Simulation summary

## amorphous Al2O3 film on a β-Ga2O3(-201) substrate, Ga atom (bonded to 4 O at 1.83 to 1.87 Å; 5.2 Å into the β-Ga2O3 from the interface) in a stack
HSE06 results
remark: one small model of the interface; the glass has partly ordered
intrinsic-atomic-orbital (IAO) charge of Ga (ground state): 1.14 e

## SiO2/GaN (polar faces), Ga atom (bonded to 3 N at 1.87 to 1.89 Å; 1.0 Å into the GaN from the interface at the Ga face (0001) of GaN) in a stack
HSE06 results
remark: one small model of the interface
intrinsic-atomic-orbital (IAO) charge of Ga (ground state): 0.97 e

## amorphous HfO2/amorphous InGa3Zn2O8 heterostructure, Ga atom (bonded to 4 O at 1.79 to 1.85 Å; 3.1 Å from the defect's centre; 2.1 Å into the amorphous InGa3Zn2O8 from the interface) at C on O's site with added H (charge +3; 0.7 Å into the amorphous InGa3Zn2O8 from the interface) in a stack
HSE06 results
remark: one small model of the interface; includes a wider rearrangement of the stack; atoms move off their sites; a lower structure may be missing
intrinsic-atomic-orbital (IAO) charge of Ga (ground state): 1.05 e